Computed values

Task: estimate the RPBE//r2SCAN+rVV10 result for the reaction P (second layer) + Si (top layer) → P (top layer) + Si (second layer) (direct exchange between the top two layers; the two bonded atoms swap places directly, with no adatom or vacancy to help) on adsorbate-free Si(001)-(2×1) (2.36 nm² simulation cell) (remark: not checked against measurements; a bare dimer is flat rather than buckled in some state; a structure isn't fully relaxed).
Answer: ΔE_rxn -0.39 eV

Q: What does DFT-PBEsol give for h-BN-like Al0.67Sc0.33N with 16.7% La substitution on the cation sublattice, layers constrained to be planar (epitaxially strained to the (0001) plane of the wurtzite phase at +2% biaxial strain, single Al24Sc16La8N48 SQS) (remark: not checked against measurements)?
A: The energy above the wurtzite film is 142.3 meV per formula unit.

Q: What does r2SCAN on r2SCAN+rVV10 geometries give for the reaction Si-N + H2O → Si-OH + H-N of one molecule with one Si-N bond in amorphous SiCN:H with a hydrogen content of 21 at.% (simulation cell Si46N32C26H28) (at one 1.79 Å bond picked for a low transition state and for a low product, with the attacked Si bonded to 1 H and 3 N, and the leaving N to 3 Si at angles of 89° and 120° to the bond) (remark: the same calculation in r2SCAN+rVV10 missed its lab check on reaction energies; the glass is a bond-switching model; this glass's gap and easiest reactions may be those of defects)?
A: The ΔEr with respect to the isolated gas molecule and the empty glass host (exothermic if < 0) is -1.57 eV.

Q: What does harmonic transition-state theory on r2SCAN+rVV10//rev-vdW-DF2 give for the reaction AlH2* + NiCl2* → AlH2Cl* + NiCl* on Al/Ni-terminated NiAl(110) (remark: the same calculation in rev-vdW-DF2 missed its lab check on barriers; the saddle is only one stage's, and another may be higher; DFT didn't follow the whole path)?
A: The log10 of the forward rate constant in s⁻¹ at 200 °C, per site at unit coverages is 10.8, the log10 of the forward rate constant in s⁻¹ at 300 °C, per site at unit coverages is 11.1, the log10 of the forward rate constant in s⁻¹ at 400 °C, per site at unit coverages is 11.3 and the 300 °C reverse rate constant per site at unit coverages, log10(k/s⁻¹) is 8.5.

Q: What does r2SCAN on r2SCAN+rVV10 geometries give for an N atom (bonded to 2 C and Ti) of intact adsorbed Ti(NMe2)4 on bare CoSi2(111), ending in a Si-Co-Si trilayer (coverage 0.91 per nm²)?
A: The Bader charge on N in the ground state is -1.21 e.

Task: estimate the CCSD(T)//ωB97X-D3(BJ) result for the reaction VOBr(g) → VBr(g) + O(g) (remark: not checked against measurements; some of this molecule's thresholds have a large triples correction).
Answer: bond cleavage energy at 0 K 6.78 eV

Q: What does ωB97M-V without VV10//ωB97X-D3(BJ) give for gaseous HfO(OH) (name: hydroxooxohafnium) (remark: not checked against measurements)?
A: The static isotropic electronic polarizability α_iso is 11.5 Å^3.

Task: estimate the transition-state theory on r2SCAN+rVV10 result for the reaction Ru(tmm)(CO)3 → C7H5O3Ru* + H* (by C-H scission; Ru(tmm)(CO)3 = tricarbonyl(trimethylenemethane)ruthenium) at a full inhibitor layer of pentanenitrile (bound by BuCN → C5H8N* + ½ H2; 2.5 per nm²), less one molecule per cell, on bare Ru(0001) slab (supercell area 1.57 nm², p_gas = 10 Pa) (remark: not checked against measurements; with estimated vibrations).
Answer: Arrhenius activation energy Ea with the adsorbed state as initial state, T = 250 °C 0.47 eV, log10 of the prefactor of the reaction from the adsorbed state in s⁻¹ at 250 °C 13.1, log10 k_fwd (k_fwd in s⁻¹, adsorbed reactant) at 250 °C 8.5, log10 of the backward rate constant (s⁻¹) at 250 °C 8.6 and log10 of the reactive sticking probability at 250 °C 0.0

Q: What does RPBE//rev-vdW-DF2 give for the O-transfer step from adsorbed CHC(O)O to the Cu(111) surface, CHC(O)O* → CHCO* + O*?
A: The reaction barrier measured from the adsorbed reactant is 0.43 eV.

Q: What does RPBE//rev-vdW-DF2 give for Ti(NH2)F3(ads) on TiN(100) with N/Ti termination (remark: the same calculation in rev-vdW-DF2 missed its lab check)?
A: The energy of formation from Ti(s), HF(g), NH3(g) and H2(g) is -6.42 eV.

Q: What does RPBE//r2SCAN+rVV10 give for the reaction Ti* + 4 F* + 3 Sn(acac)2(g) → Ti vacancy + TiF(acac)3(g) + 3 SnF(acac)(g) at a top Ti atom (originally bonded to 4 O and 2 F) on fluorinated anatase TiO2(101), with 10.3 F per nm² (1.16 nm² cell) (remark: r2SCAN+rVV10 missed its lab check on which materials etch)?
A: The ΔE_overall per atom removed is 1.48 eV.

Q: What does transition-state theory on r2SCAN+rVV10 give for the reaction CH3Cl(g) → CH3* + Cl* (dissociative adsorption) at two neighbouring top atoms (bare C and bare C) on otherwise H-covered 4H-SiC(000-1) (0.98 nm² cell) (remark: this method missed its lab check on barriers; a higher saddle may lie on the way; a spin crossing wasn't calculated)?
A: The log10 of the gas-surface reaction rate in s⁻¹ per free site at a reactant gas pressure of 1 Torr and 1100 °C is 0.0, the log10 of the gas-surface reaction rate in s⁻¹ per free site at a reactant gas pressure of 1 Torr and 1350 °C is 0.6 and the log10 of the gas-surface reaction rate in s⁻¹ per free site at a reactant gas pressure of 1 Torr and 1600 °C is 1.0.

Task: estimate the HSE06 on r2SCAN+rVV10 geometries result for a free-standing (100) film of 6 cation layers cut from monoclinic (P21/c) Hf0.5Zr0.5O2 (Hf and Zr in alternate planes, with 1 × (O replaced by 2 Cl) on each face per 27 Å² cell) (remark: this method missed its lab check; the k-mesh can miss a band edge).
Answer: IE from the bulk valence band edge (two-face mean) 9.78 eV

Q: What does DFT (r2SCAN) give for a S–O defect pair (S_O–O_i) in alpha-quartz silica (P3221) (C1 geometry, q = +1)?
A: The O–S bond length at the defect is 1.583 Å and the total spin magnetic moment is 1 Bohr magnetons.

Task: estimate the B3LYP-D4/C-PCM result for the first transition state for Sn–O bond cleavage in Sn(OH)3-OSn(OH)3 (SnO2 cluster model) by HF in water (3 further explicit waters, etchant at 1 mol/L, a path on which the metal first binds the new group; at this point: Sn-F forms and 2 H transfers).
Answer: tin–oxygen separation along the bond to the leaving group 2.178 Å, unsigned wavenumber of the imaginary mode 46 cm^-1, bond-forming Sn–F distance 3.112 Å and attack angle relative to the bond to the leaving group 89 deg

Task: estimate the r2SCAN on r2SCAN+rVV10 geometries result for a Hf atom (in C9H24HfN3; bonded to 3 N, and to 3 O of the surface) of the adsorbed product of the step Hf(NEtMe)4 → Hf(NEtMe)3* + NEtMe* on clean α-Al2O3(0001) surface (surface coverage 0.73 nm⁻²) (remark: the product may have lower forms; less sure, as electrons probably drifted into a level that the hole pulls down).
Answer: QTAIM charge of Hf in the presence of the core hole, including the hole's charge 2.53 e and increase in the adsorbate's Bader electron population with the core hole (an overestimate of the charge transfer) 0.35

Q: What does scalar-relativistic r2SCAN give for an isolated pair of neutral Li and Ba atoms (lowest electronic state found, spin-unrestricted)?
A: The expectation value of the S² operator with the atoms 1.4 Å apart is 3.76, the expectation value of the S² operator with the atoms 1.5 Å apart is 3.76, the expectation value of the S² operator with the atoms 1.6 Å apart is 3.75, the expectation value of the S² operator with the atoms 1.8 Å apart is 3.75, the expectation value of the S² operator with the atoms 2 Å apart is 3.75 and the expectation value of the S² operator with the atoms 2.2 Å apart is 3.75.

Q: What does ωB97M-V/SMD//B3LYP-D4 with 12 explicit outer waters give for [Ti(SO4)2(H2O)4]⁰(aq) (pentagonal bipyramidal, singlet, ligand bound by 3 sulfuryl O; ligand, in any protonation state: sulfate)?
A: The sum of IAO charges on the outer-shell water molecules is 0.39 e.

Q: What does r2SCAN-D4//ωB97X-D3(BJ) give for gaseous RuF2(OH) (name: difluoro(hydroxo)ruthenium)?
A: The relative electronic energy of the doublet state (quartet = 0) is 0.33 eV.

Q: What does r2SCAN ΔSCF give for antisite B on the N sublattice in c-boron nitride (charge -2, atom: N with 4 B at 1.52 to 1.60 Å, 2.6 Å from the defect) (remark: such values missed their lab check)?
A: The N 1s core-level shift relative to the perfect crystal is -1.63 eV, the initial-state component of the nitrogen 1s XPS chemical shift, referenced to the defect-free host is -1.60 eV and the final-state contribution to the N 1s core-level shift relative to the perfect crystal is -0.03 eV.

Q: What does RPBE//rev-vdW-DF2 give for CH3C(O)CHC(CH2)O* → CH3CCHC(CH2)O* + O* on the Si-terminated NiSi2(111) surface?
A: The reaction barrier measured from the adsorbed reactant is 1.30 eV.

Task: estimate the r2SCAN+rVV10 result for a C atom (in C3H7Si; bonded to 3 H and C) of reacted Si(nPr)Cl3 (split into C3H7Si (on W) and 3 × Cl (on W)) on bare W(110) (coverage 0.88 per nm²) (remark: other products may be lower).
Answer: length of the C–H bond 1.09 Å, d_C-C 1.52 Å and z − z(top heavy atom of the adsorbate-free surface) 4.1 Å

Task: estimate the r2SCAN + Boltzmann transport with a constant mean free path result for Y2CuGe6 (Amm2) (r2SCAN structure, axes b < a < c) (remark: this method missed its lab check).
Answer: ordinary low-field Hall coefficient RH for B ∥ a at 295 K (negative for electrons) 4.87 ×10⁻¹⁰ m³/C, low-field ordinary Hall constant at 295 K for a field applied along the b direction (positive if hole-like) 11.4 ×10⁻¹⁰ m³/C, ordinary weak-field Hall coefficient at 295 K with the field along the c axis (negative for electron-like carriers) 8.49 ×10⁻¹⁰ m³/C and low-field ordinary Hall constant at 295 K, averaged over field directions (positive if hole-like) 8.26 ×10⁻¹⁰ m³/C

Q: What does optB88-vdW//rev-vdW-DF2 give for the reaction 7 Al3Ti(s) + Ti(N(CH3)2)4(g) → 4 AlN(s) + 8 TiC(s) + 17 Al(s) + 12 H2(g) (remark: this method missed its lab check, putting depositions too far uphill)?
A: The reaction energy (electronic) is -11.63 eV, the thermodynamic driving force as ΔG of reaction at 200 °C, each gas at 1 bar is -20.06 eV, the thermodynamic driving force as ΔG of reaction at 300 °C, each gas at 1 bar is -21.25 eV and the thermodynamic driving force as ΔG of reaction at 400 °C, each gas at 1 bar is -22.46 eV.